Simulation summary

Task: estimate the HSE12s result for rhombohedral SnGeTe2 [#160].
Answer: calculated direct band gap 1.282 eV

Task: estimate the HSE result for orthorhombic LaPTe(010) surface [#62] (4.0-Å-thick slab).
Answer: calculated direct band gap 1.194 eV